Computed values

crystal, space group, system, method, remark, result
Cu2HfSe3, C2/m, "interstitial H atom (H_i), growth conditions most conducive to defect formation", r²SCAN with HSE06 band edges, -, "formation energy (charge +1, Fermi level at VBM) 1.14 eV; formation energy (charge 0, Fermi level at VBM) 2.15 eV; formation energy (charge -1, Fermi level at VBM) 2.78 eV"
Sr2GeO4, Pna21, "Li substituting for Sr (Li_Sr), Wyckoff position 4a at (0.2, 0.71, 0.14), chemical potentials most favourable to the defect", r²SCAN with HSE06 band edges, -, "formation energy (charge +1, Fermi level at VBM) 1.66 eV; formation energy (charge 0, Fermi level at VBM) 3.29 eV; formation energy (charge -1, Fermi level at VBM) 3.37 eV"
Bi4(P2Se6)3, P-1, "O on Se's site, site 2i at 0.17 0.78 0.3, in the growth that favours it most", r²SCAN+rVV10 with HSE06 band edges, -, "formation energy (charge +1, Fermi level at VBM) 0.40 eV; formation energy (charge 0, Fermi level at VBM) 0.49 eV; formation energy (charge -2, Fermi level at VBM) 4.97 eV"
Na3Cd2AsO6, C2/m, "As vacancy (V_As), growth conditions most conducive to defect formation", r²SCAN with HSE06 band edges, -, "formation energy (charge -5, Fermi level at VBM) 15.75 eV"
Sr3Ga2O6, I4/mmm, "interstitial O, in the growth that favours it most", r²SCAN with HSE06 band edges, further charges may be stable, "formation energy (charge 0, Fermi level at VBM) 2.25 eV; formation energy (charge -1, Fermi level at VBM) 2.34 eV; formation energy (charge -2, Fermi level at VBM) 3.20 eV"
CdZn4S5, P3m1, "Al substituting for Zn (Al_Zn), 1b position, (x, y, z) = (1/3, 2/3, 0.7), growth chemical potentials giving the defect its lowest E_form", r²SCAN with HSE06 band edges, -, "formation energy (charge +1, Fermi level at VBM) -1.47 eV; formation energy (charge 0, Fermi level at VBM) 1.05 eV"
Ag2BeSiSe4, I-4, "Be vacancy (V_Be), growth conditions most conducive to defect formation", r²SCAN with HSE06 band edges, further charges may be stable, "formation energy (charge +2, Fermi level at VBM) 1.91 eV; formation energy (charge -2, Fermi level at VBM) 2.46 eV"
ZnRh2O4 spinel, -, "O self-interstitial (O_i), growth conditions most conducive to defect formation", r²SCAN with HSE06 band edges, further charges may be stable, "formation energy (charge 0, Fermi level at VBM) 2.80 eV; formation energy (charge -1, Fermi level at VBM) 5.34 eV; formation energy (charge -2, Fermi level at VBM) 7.52 eV"
AgAuO2, P21/c, "Ag vacancy (V_Ag), in equilibrium with the host's decomposition products", r²SCAN with HSE06 band edges, -, "formation energy (charge 0, Fermi level at VBM) 1.76 eV; formation energy (charge -1, Fermi level at VBM) 1.88 eV"
Re6Se7I4, R3c, "Te substituting for I (Te_I), 6a site at x = 0, y = 0, z = 0.14, in equilibrium with the competing phases the host would decompose into", r²SCAN+rVV10 with HSE06 band edges, further charges may be stable, "formation energy (charge 0, Fermi level at VBM) 0.23 eV; formation energy (charge -1, Fermi level at VBM) 0.97 eV"
SrAu2SnSe4, I222, "interstitial H atom (H_i), growth conditions most conducive to defect formation", r²SCAN+rVV10 with HSE06 band edges, -, "formation energy (charge +1, Fermi level at VBM) 1.06 eV; formation energy (charge -1, Fermi level at VBM) 1.79 eV"
cubic SrTiO3, Pm-3m, "Sr vacancy, in the growth that favours it most", r²SCAN with HSE06 band edges, "The perfect crystal gains by a distortion that a defect or a carrier set off in the larger supercell, so it is probably unstable at 0 K, and these numbers are for the undistorted form", "formation energy (charge +2, Fermi level at VBM) 2.76 eV; formation energy (charge 0, Fermi level at VBM) 3.77 eV; formation energy (charge -2, Fermi level at VBM) 4.47 eV"
Ca2Mg2GeSi, P4mm, "Li substituting for Mg (Li_Mg), growth conditions most conducive to defect formation", r²SCAN with HSE06 band edges, -, "formation energy (charge 0, Fermi level at VBM) 0.10 eV; formation energy (charge -1, Fermi level at VBM) 0.11 eV"
Ge, -, "interstitial Ta atom (Ta_i), growth conditions most conducive to defect formation", r²SCAN with HSE06 band edges, -, "formation energy (charge -3, Fermi level at VBM) 8.18 eV"
alpha-PtO2, P63mc, "F substituting for O (F_O), 2a site at x = 0, y = 0, z = 0.11, in equilibrium with the competing phases the host would decompose into", r²SCAN+rVV10 with HSE06 band edges, -, "formation energy (charge +1, Fermi level at VBM) -0.13 eV; formation energy (charge 0, Fermi level at VBM) 1.37 eV; formation energy (charge -1, Fermi level at VBM) 3.92 eV"
ZnO, F-43m, "Zn vacancy, in the growth that favours it most", r²SCAN with HSE06 band edges, -, "formation energy (charge +2, Fermi level at VBM) 4.47 eV; formation energy (charge -1, Fermi level at VBM) 5.34 eV; formation energy (charge -2, Fermi level at VBM) 6.78 eV"